Computed values

* BaAg₂IrF₈ [P2/m]: r2SCAN meta-GGA (remark: doubtful) DOS near E_F (about ±0.4 eV) 0.302 states/eV per atom
* Cu₇GaAl₄ [P1̄]: TM DOS near E_F (about ±0.4 eV) 0.228 states/eV per atom
* IrPtCo6Si4 [Pm]: DFT (PBEsol) ΔH_f -0.52 eV atom⁻¹
* InGa₇P₂As₆ [Cmm2]: HSE06 hybrid DFT calculated largest spacing between adjacent energy levels near the Fermi level 1.446 eV, calculated E_gap (HOMO-LUMO) 1.446 eV
* La2Au4GaGe3 [P-4m2], Si substituting for Ga, 1 in 4: DFT (PBEsol) energy of substitution 0.26 eV
* (010)-oriented SmOF surface [Pnma], thickness t = 7.4 Å: DFT (PBEsol) surface energy σ 0.89 J/m2
* Ca2BiS [R-3m], (11-20) surface, 4.0 Å film: DFT-LDA vacuum work function 3.26 eV
* SrNbNO2 [P4mm], Y substituting for Sr, 1 in 8: optB88-vdW (remark: doubtful: it includes the strain energy of another functional's geometry) energy of substitution -0.20 eV
* Ce2Ni2Al3Si5 [Cm]: DFT (PBEsol) (remark: doubtful: the average over energy may be far from the value at the Fermi level itself, and can even change the other way) DOS near E_F (about ±0.4 eV) 0.932 states/eV per atom
* ZnTaNbN4 [Imma]: HSE06 hybrid DFT calculated energy band gap 0.65 eV
* CsZnInCl6 [P312], (11-20) surface, 12.9 Å film: r²SCAN+SOC (remark: doubtful: it includes the strain energy of another functional's geometry) surface energy σ 0.12 J/m2
* LaZn2GaGe [Imm2], (010) surface, 6.4 Å film: HSE06 hybrid DFT (remark: doubtful) DOS near E_F (about ±0.2 eV) 0.450 states/eV per atom
* Cs2SnHgBr6 [Fm-3m], Sb substituting for Sn, 1 in 4: r2SCAN meta-GGA (remark: doubtful: the k-mesh, or the interpolation on it, may be too coarse) energy of substitution 0.46 eV
* BaCoO₂ [P3₁21], neutral Co-site vacancy, relative to the pure elements, supercell of 36 atoms: vdW-DF2 (remark: doubtful: it includes the strain energy of another functional's geometry) E_f -0.21 eV
* Cu₂InSb [Pmc2₁]: r2SCAN meta-GGA (remark: doubtful: it relaxed to a cell whose proportions differ from the given one's by over 8%) ΔH_f 0.06 eV atom⁻¹
* MnAlSi [P4/nmm]: r2SCAN meta-GGA (remark: doubtful) ΔH_f -0.29 eV atom⁻¹
* ZrNi₅Al₄ [P4/mmm], neutral Ni-site vacancy (site 3 of 3), 40 atoms per supercell: DFT-LDA DOS near E_F (about ±0.4 eV) 0.567 states/eV per atom
* stannite-type Cu₂CdGeTe₄, Pd on the Cd site, 1 in every 4 substituted: r²SCAN-L (remark: doubtful: it includes the strain energy of another functional's geometry) energy of substitution 0.79 eV
* (010)-oriented NiAu₅Cu₆ surface [Cmmm], thickness t = 17.5 Å: r2SCAN meta-GGA ⟨d_NN⟩ 2.600 Å, film thickness measured between the outermost atomic centers 15.82 Å, closest atom–atom distance 2.515 Å
* KCoCl₃, (101̄0)-oriented film, thickness t ≈ 12 Å (ordered-cell indices), Rb substitution at the outermost K sites: SOGGA vacuum work function 4.35 eV
* Pb6S5Se [P-3m1], Te substituting for S (site 2 of 3), 1 in 15: SevenNet-0 (machine-learned potential) energy of substitution 0.43 eV
* (101)-oriented Mg₄SnSb surface [P4/mmm], thickness t = 15.7 Å: DFT-LDA (remark: doubtful: it includes the strain energy of another functional's geometry) surface energy σ 0.52 J/m2
* Zn₃HgSe₂Te₂ [Cm]: DFT (PBEsol) calculated energy band gap 0.48 eV
* Ti2MoS6, sheet: SCAN (remark: doubtful) vacuum work function 6.13 eV